Computed values

Task: estimate the r²SCAN+rVV10 result for a freestanding (112)-oriented tetragonal Hf₀.₅Zr₀.₅O₂ (P42/nmc) thin film with a thickness of 3 cation layers (hkl in the 3.6 × 3.6 × 5.2 Å cell setting, plane-by-plane Hf/Zr alternation, pristine surfaces, symmetry enforced) (remark: not checked against measurements).
Answer: energy of the crystal that it was cut from relative to the bulk monoclinic (P21/c) phase 94.9 meV per cation

Task: estimate the one-shot HSE06 on r²SCAN+rVV10 orbitals and geometries result for a freestanding (110)-oriented tetragonal HfO₂ (P42/nmc) thin film with a thickness of 6 cation layers (Miller indices referred to a 3.6 × 3.6 × 5.2 Å cell, 2 HCl adsorbed per 26 Å² surface cell on each side) (remark: not checked against measurements).
Answer: energy of the crystal that it was cut from relative to the bulk monoclinic (P21/c) phase 155.5 meV per cation

Task: estimate the HSE06 on r²SCAN+rVV10 geometries result for a free-standing ZrO₂ slab (parent phase: non-polar orthorhombic Pbcn, orientation: (001), cation layers: 4) (clean slab, indexed to a 5.0 × 5.6 × 5.2 Å bulk cell) (remark: not checked against measurements).
Answer: energy of the crystal that it was cut from relative to the bulk monoclinic (P21/c) phase 112.1 meV per cation